Within r2SCAN+rVV10, AlMe3 adsorbed on bare Si(100), with buckled dimers (p(2×2)) (coverage 0.85 per nm², reacted: split into AlC2H6 (on Si) and CH3 (on Si), 1 Al-C bond opened) is found to have a non-local dispersion part of the adsorption energy of -0.31 eV.
the reaction in which aqueous H₂O₂ oxidizes the silicon–silicon bond of the Si(GeH₃)₂(OH)-SiH₃ cluster model for SiGe (multistep oxidation in 1 M etchant with 3 extra explicit solvent waters) was studied in ωB97M-V/C-PCM//B3LYP-D4 (remark: this method missed its lab check), where its Gibbs energy change ΔG for forming the prereaction complex from the separated reactants at 25 °C equals 31.3 kJ mol⁻¹, its Gibbs energy of the addition intermediate at 25 °C measured from the isolated reactants equals 83.1 kJ mol⁻¹, its free energy of the second transition state (Si–O bond forming, Si–Si and O–O bonds breaking, hydrogen transfer) with respect to the isolated reactants at 25 °C equals 113.7 kJ mol⁻¹ and its G_rel of the product complex (25 °C, reference: infinitely separated reactants) equals -503.3 kJ mol⁻¹.
the aqueous cleavage of the Si-C bond of Si(OH)3-CH2SiH3 (a cluster model of SiC or SiCO) by HF (3 further explicit waters, etchant at 1 mol/L, dissociative path) was studied in ωB97M-V/C-PCM//B3LYP-D4 (remark: this method missed its lab check; in ωB97M-V/SMD it lies below a neighboring minimum, so is no barrier from that side), where its G_rel(TS2) at 25 °C (Si–C bond rupture and H transfer, separated reactants = 0) equals 162.3 kJ mol⁻¹.
Within DFT (r2SCAN), an O atom (bonded to 1 In, 1 Ga and 1 Zn; 3.25 Å from the defect) at interstitial H (charge -1; as a hydroxyl; nearest metals Ga at 2.6 Å, In at 2.7 Å, In at 2.7 Å, In at 2.9 Å and Zn at 3.0 Å) in low-density amorphous InGaZnO₄ (5.24 g/cm³) (remark: not checked against measurements; a learned potential made the glass; metals trap two of the electrons, and in HSE06 such forms are almost never as stable as charge +1; includes a lasting rearrangement of the glass; without the cell's charged background, about 0.2 eV higher per unit of positive charge; with the core hole its sign may differ) is found to have a ΔEB(O 1s, initial state) with respect to the pristine-film O average of -0.45 eV and an O 1s binding energy shift in the initial-state approximation, relative to the same atom without the defect of -0.10 eV.
Within r2SCAN+rVV10 with HSE06 band edges, B_In in InAs (indium arsenide) (μi = μi(pure element) for every species) (remark: not checked against measurements) is found to have a formation energy (EF = Eg/2) of 2.13 eV and a defect charge state q (EF at midgap) of 0.00 e.
the perovskite polymorph of LaAlO₃ ((111) film, 0% epitaxial strain, C2/c structure) was studied in r2SCAN+rVV10 (remark: not checked against measurements; its symmetry isn't settled), where its strain energy relative to the unstrained cell equals 0.1 meV per formula unit and its average in-plane stress (tensile positive) equals 0.2 GPa.
The reaction Hf(NEtMe)4 → Hf(NEtMe)3* + NEtMe* (Hf(NEtMe)4 = tetrakis(ethylmethylamido)hafnium) on pristine Pt(111) (10 Pa gas pressure, 1.07 nm² cell) was studied in transition-state theory on optB88-vdW//r2SCAN+rVV10 (remark: r2SCAN+rVV10 missed its lab check on sticking probabilities; crowded by its periodic images; its electronic state is in doubt; the product can fall back, so it assumes a further step that takes 1 s; the saddle may be that of another motion), where its log10 of net reaction events per site per second at 150 °C, disregarding competing reactions equals -1.2, its log10 of net reaction events per site per second at 250 °C, disregarding competing reactions equals -0.9, its log10 of net reaction events per site per second at 350 °C, disregarding competing reactions equals -0.6 and its log10 of net reaction events per site per second at 450 °C, disregarding competing reactions equals -0.4.
polar o-ZrO₂ co-doped on the cation sublattice with Al (6.25%) and Ta (6.25%) (fully relaxed (zero stress), one Zr₂₈Al₂Ta₂O₆₄ SQS realization, single ferroelectric domain, Voigt axes 1 ∥ long lattice vector and 3 ∥ P counted from fluorite) was studied in DFT-LDA (remark: not checked against measurements), where its stiffness coefficient C11 equals 366 GPa, its stiffness coefficient C22 equals 385 GPa, its stiffness coefficient C33 equals 379 GPa, its stiffness coefficient C23 equals 132 GPa, its stiffness coefficient C13 equals 114 GPa and its stiffness coefficient C12 equals 146 GPa.
The reaction Si-O + HCl → Si-Cl + H-O of one molecule with one Si-O bond in H-free amorphous silicon oxycarbide with 9 at.% C (Si₄₂C₁₀O₆₄ model) (mean from a sample of 3 typical bonds) was studied in r2SCAN+rVV10 (remark: this method missed its lab check on reaction energies; the glass is a bond-switching model; at some sites the attacked bond doesn't fully break), where its ΔrE relative to the infinitely separated molecule and glass, negative if exoergic equals 0.90 eV.
An O atom (bonded to 1 In, 2 Ga and 1 Zn; 2.85 Å from the defect) at interstitial H (charge -1; as a hydroxyl; nearest metals Ga at 2.4 Å, Zn at 2.5 Å, Zn at 2.5 Å, In at 2.6 Å and Ga at 2.8 Å) in a-In–Ga–Zn–O with cation ratio In:Ga:Zn = 1:2:1 was studied in LAK on r2SCAN geometries (remark: such values missed their lab check; a learned potential made the glass; metals trap two of the electrons, and in HSE06 such forms are almost never as stable as charge +1; the sign means little, as η is near 1), where its NQCC C_Q for ¹⁷O equals 3.48 MHz.
F-substituted α-Al₂O₃(0001) (initially bare, 2.9 O replaced per nm², 2 F per replaced O) (1.37 nm² surface cell) was studied in r2SCAN+rVV10, where its average Bader charge on added F atoms coordinated to 2 Al equals -0.90 e and its mean bonded F-Al interatomic distance, added F attached to 2 Al equals 1.835 Å.
Within HSE06 on r2SCAN geometries, a Zn atom (bonded to 4 O at 1.92 to 2.12 Å) in amorphous indium-zinc oxide (1:1 In:Zn) (no defects, quench #4) (remark: such values missed their lab check; a learned potential made the glass) is found to have an electric quadrupole interaction constant C_Q(⁶⁷Zn) of 23.5 MHz.
Within RPBE//rev-vdW-DF2, the reaction Ti(C₆H₆)₂* → Ti(C₆H₆)* + C₆H₆* on Al-terminated γ-TiAl(110) (remark: may include the slab's own magnetism; the saddle is mainly another motion than the bond's breaking; the reactant is unbound in this method, so this means little) is found to have a barrier height from the adsorbed reactant to the transition state of 1.28 eV.
Within binary-encounter-Bethe (BEB) theory on Hartree-Fock orbitals with an ωB97M-V threshold, gaseous SnH2(NH3) (name: amminedihydridotin) (remark: not checked against measurements) is found to have a total electron impact ionisation cross-section at 8 eV of 0.115 Å², a total electron impact ionisation cross-section at 10 eV of 1.01 Å², a total electron impact ionisation cross-section at 12 eV of 2.07 Å², a total electron impact ionisation cross-section at 15 eV of 3.55 Å², a total electron impact ionisation cross-section at 20 eV of 5.44 Å² and a total electron impact ionisation cross-section at 30 eV of 7.74 Å².
Within PBEsol ΔSCF on HSE06 geometries, an In atom (bonded to 6 O at 2.15 to 2.33 Å; 1.0 Å into the bixbyite In2O3 from the interface) in a stack of amorphous Al₂O₃ on the (001) surface of bixbyite In₂O₃ (remark: atoms' shifts narrowly missed their lab check; one small model of the interface) is found to have a core-level In 3d binding-energy shift (relative to the mean line inside the bixbyite In2O3) of 0.37 eV, an initial-state part of the In 3d shift (relative to the mean line inside the bixbyite In2O3) of 0.29 eV and a final-state (screening) part of the In 3d shift (relative to the mean line inside the bixbyite In2O3) of 0.08 eV.
one Ag atom on free-standing monolayer 1H-MoS2 with Nb in place of one Mo was studied in r2SCAN+rVV10 (remark: not checked against measurements), where its ΔE‡ for passage through the sheet, relative to the landing site equals 7.10 eV.
The reaction O-H* + Hf(NMe2)4 → O-Hf(NMe2)3* + HNMe2 (Hf(NMe2)4 = tetrakis(dimethylamido)hafnium) at a full inhibitor layer of ethanethiol (bound by EtSH + OH* → C2H5S* + H2O; 3.3 per nm²) on non-crystalline HfO₂ with 6.7 surface OH groups per square nanometer (10 Pa gas pressure, 1.19 nm² cell) was studied in transition-state theory on optB88-vdW//r2SCAN+rVV10 (remark: not checked against measurements; from a constrained structure, not a true saddle; one patch of a glass that a learned potential made; with estimated vibrations), where its Arrhenius activation energy of the surface reaction starting from the adsorbed state at 250 °C equals 1.01 eV, its log10 of the rate constant from the adsorbed state in s⁻¹ at 250 °C equals 5.8, its base-10 logarithm of the reverse rate coefficient in s⁻¹ at 250 °C equals 5.7 and its log10 of the reaction probability at 250 °C equals -11.1.
Within RPBE//rev-vdW-DF2, the reaction Ru(C6H6)(chd)* + O* → Ru(chd)* + cyclo[CH(O)CHCHCHCHCH]* on Ru(0001) (chd: 1,3-cyclohexadiene) (remark: this method puts whole depositions too far uphill) is found to have a reaction energy relative to isolated adsorbed species, without coadsorbate interactions of -0.72 eV.
An O atom (bonded to 2 Si at 1.62 to 1.63 Å with an angle of 137°; 5.7 Å into the amorphous SiO2 from the interface) in a stack of SiO₂/Si₀.₂₅Ge₀.₇₅(001) with the substrate at its relaxed lattice constant was studied in HSE06 ΔSCF (remark: atoms' shifts narrowly missed their lab check; one small model of the interface; the alloy is an ordered stand-in), where its oxygen 1s binding energy minus its average over the interior of the amorphous SiO₂ layer equals 0.00 eV.
Within DFT (r2SCAN), interstitial N in a stack of monoclinic ZrO₂(010) between TiN(001) electrodes with 5.5 extra O per nm² (distance to the outermost electrode plane 0.7 Å, interface 1, sheet density 9.2×10¹³ cm⁻²) (remark: one site in one model) is found to have an electron transfer to the electrode from the defect (QTAIM/Bader), number of electrons of -0.93, a length of the N atom's shortest bond, to N of 1.37 Å and a QTAIM atomic charge of N of -0.97 e.
Within DD-PBE0, interstitial O in amorphous Ga-Zn oxide (Ga:Zn = 1:1) (at a site where it rests at charge 0 as a peroxide ion, with O bonded to Ga at 1.98 Å, Zn at 2.15 Å, and O bonded to Ga at 1.92 Å, Zn at 1.98 Å, Zn at 2.15 Å, Fermi level at the conduction band minimum, against ½O2) (remark: a learned potential made the glass; not checked against measurements, and a related check on crystals missed; a single hole may be bound too weakly; one site in one model) is found to have an E_f (q = -1) of -0.15 eV.
An O atom (bonded to 2 In and 1 Ga; 2.40 Å from the defect) at interstitial H (charge +1; as a hydroxyl; nearest metals In at 2.6 Å, In at 2.7 Å, In at 2.8 Å, Ga at 3.0 Å and In at 3.2 Å) in a-In–Ga–Zn–O with cation ratio In:Ga:Zn = 10:1:1 was studied in DFT (r2SCAN) (remark: not checked against measurements; a learned potential made the glass; without the cell's charged background, about 0.2 eV higher per unit of positive charge; with the core hole its sign may differ), where its ΔEB(O 1s, initial state) with respect to the pristine-film O average equals 0.42 eV and its O 1s binding energy shift in the initial-state approximation, relative to the same atom without the defect equals 0.25 eV.
Within RPBE, Al substituting for Sc at the Σ3 (112)[1-10] symmetric tilt grain boundary in L1_2 Al₃Sc (Γ = 1/1.64 nm⁻² (antisite atoms)) (remark: not checked against measurements; the cut leaves faces that lie above the crystal's plain ones) is found to have a ΔW_sep per antisite atom (Rice-Wang, negative for embrittlement), antisite atom in its lowest-energy site on either fracture surface of -0.75 eV.
a bilayer of H-WSTe (Te-W-S from the bottom) on MoSe2 sliding from AbA BcB to AbA CaC stacking (stacking order: bottom → top, anions: uppercase, in-plane lattices: strained to match) was studied in optB86b-vdW (remark: not checked against measurements; sensitive to the choice of valence shells), where its interlayer binding energy for AbA CaC stacking equals 25.66 meV/Å^2, its activation energy for sliding away from AbA CaC stacking equals 20.86 meV per unit cell, its area-normalised barrier to interlayer sliding from AbA CaC stacking equals 2.189 meV/Å^2, its sliding barrier (out of AbA BcB stacking) equals 11.48 meV per unit cell and its ideal interlayer shear strength for sliding from AbA CaC stacking equals 542 MPa.
Within r2SCAN+rVV10, a dangling bond of N3≡Si• type near the Si₃N₄ interface with both polar faces of GaN (1.0 Å into the amorphous Si3N4 from interface 2, the N face, (000-1), of GaN against Si3N4, total charge 0, reaction: Si-H + HF → Si-F + H2) (remark: one path at one site in one model; not checked against measurements) is found to have an activation barrier in the forward direction of 1.96 eV, a reverse activation energy of 1.77 eV and an EFS − EIS of 0.19 eV.
Within RPBE + Boltzmann transport with electron-phonon scattering, cubic LuRh (Pm-3m) (remark: the same calculation in r2SCAN missed its lab check on Hall coefficients for a constant mean free path; may not be converged) is found to have a weak-field ordinary Hall coefficient at 295 K of 0.402 ×10⁻¹⁰ m³/C and a phonon-limited μH(295 K) of 10 cm2/V·s.
the gas-phase dissociative ionization e⁻ + SiF(OH) → SiF + OH⁺ + 2 e⁻ was studied in ωB97M-V//ωB97X-D3(BJ) (remark: not checked against measurements), where its thermochemical onset at 0 K equals 18.54 eV.
ZrO₂ in the tetragonal P42/nmc phase with 6.25% silicon and 6.25% tin substitution on the cation sublattice (zero stress, one Zr₂₈Si₂Sn₂O₆₄ special quasirandom structure (SQS)) was studied in DFT (PBEsol) (remark: not checked against measurements; the tetragonal cell is distorted, and is tetragonal only on average), where its smallest of the three pseudocubic lattice parameters equals 5.045 Å, its pseudocubic lattice parameter bpc, with apc ≤ bpc ≤ cpc equals 5.057 Å and its longest pseudocubic lattice constant equals 5.235 Å.
Within LAK on r2SCAN geometries, a Ga atom (neighbours O at 1.88, 1.92 and 1.93 Å; nearest metal Ga at 3.06 Å; 1.87 Å from the defect) with the most spin in its sphere at an O vacancy (charge +1; the missing O was bonded to 3 Ga; nearest metals Ga at 1.9 Å, Ga at 2.4 Å, Ga at 3.0 Å, Ga at 3.2 Å and Ga at 3.7 Å) in amorphous Ga₂O₃ (remark: not checked against measurements; a learned potential made the glass; the isotropic part lacks core polarization; this form is never the stable one in HSE06) is found to have an A_iso(⁶⁹Ga) of 4054 MHz, a smallest-magnitude principal value of the ⁶⁹Ga hyperfine tensor of 3970 MHz, an intermediate-magnitude principal value of the ⁶⁹Ga hyperfine tensor of 3973 MHz and a largest-magnitude ⁶⁹Ga A-tensor principal component of 4218 MHz.
Within DFT-LDA, wurtzite ZnO alloyed with Be at 4.17% of the cation sites (zero stress, one Zn₄₆Be₂O₄₈ special quasirandom structure (SQS)) (remark: not checked against measurements) is found to have a kt2 (electromechanical coupling) of 7.2 %.
Within r2SCAN+rVV10, single Mo atom on freestanding monolayer 1H-MoS₂ with an O_S substitutional defect in the upper face (adsorption from the upper side, relaxed) (remark: this method missed its lab check) is found to have a z − z_mid, with z_mid the mid-plane of the sheet of 2.29 Å.
Random vacancies on the Ca sublattice of rhombohedral CaSi₂ (calcium disilicide) (R-3m) (6.1 defects per 100 lattice sites, i.e. 18% of the Ca sublattice, static lattice, directionally averaged) was studied in PBEsol + Kubo-Greenwood (remark: not checked against measurements; over 15% unsure, as the sampled cells differ), where its ρ_res equals 255 μΩ cm and its specific residual resistivity of the defects ρ0/c equals 42 μΩ cm per % of sites.